Simulation summary

compound; symmetry; system; functional; quadrupole coupling eQVzz/h of ⁶⁹Ga [MHz]; field-gradient asymmetry η; net spin on the atom (in its Voronoi cell) [electrons]; net s spin on the atom (in its PAW sphere) [electrons]; net p spin on the atom (in its PAW sphere) [electrons]; net d spin on the atom (in its PAW sphere) [electrons]
wurtzite GaN; P6₃mc, hexagonal; Mg dopant on a Ga site paired with a Mn dopant on a Ga site, charge -1, spin 2, about Cs symmetry, nucleus: Ga with 4 N at 1.92 to 1.95 Å, 3.21 Å from the atom with the most spin, mean of 2 alike; HSE06; -4.27; 0.35; 0.011; 0.003; 0.005; 0.003